Calculated properties

Compound; Symmetry; Case; expt.; Theory; Result
Cu2ClBr; Pmc21; (010) surface, 19.8 Å film; -; PBE+D3(BJ); electron affinity (EA) 4.14 eV
δ′-NbN(11-20) slab; P63/mmc; 5.9 Å film; NbN (phase not stated): work function 3.92 eV; PBEsol; WF 3.93 eV